According to r²SCAN, MgZr2C (R-3m, No. 166) has a zirconium 4d occupation number per atom of 3.0, an occupied Zr 4d band centre relative to EF of -2.24 eV, a carbon 2p occupation number per atom of 3.3 and an occupied C 2p band centre relative to EF of -3.37 eV.